First-principles data

| Formula | Space group | Case | Theory | Result |
|---|---|---|---|---|
| ScMgAg2 | Fm-3m | - | DFT (r2SCAN) | r2SCAN resistivity of a square wire of width 8 nm at 300 K 20.5 μΩ-cm |
| LaNb3O6 | P-62m | temperature: 300 | Boltzmann equation in PET-MAD, on a structure that the potential relaxed and DFT didn't | Tr(κL)/3 at 300 K (BTE, ML interatomic potential) 25.14 W/(m·K); lattice thermal conductivity (LTC) along the highest-LTC direction, MLFF-based BTE, 300 K 31.74 W/(m·K); phonon thermal conductivity κph in the direction where it is lowest, from the Boltzmann equation with an ML potential at 300 K 11.93 W/(m·K); max/min LTC anisotropy at 300 K (MLIP-BTE) 2.66; average isotopically pure lattice thermal conductivity at 300 K (BTE, machine-learning potential) 25.17 W/(m·K); average phonon linewidth as a percentage of frequency at 300 K from a BTE calculation with a machine learning potential (MLP) 0.49 % |